Computed values

According to PBE, In4Al4P4Sb3As (R3m) has a ΔE$_{mix}$ vs. R3m InAlPAs and R3m InAlPSb of 5.535 meV per atom, a G$_H$ of 30.57 GPa, a modulus of elasticity (Hill average) of 77.44 GPa, a second-order elastic constant C$_{11}$ of 102.6 GPa, a second-order elastic constant C$_{12}$ of 35.18 GPa and a second-order elastic constant C$_{13}$ of 28.41 GPa.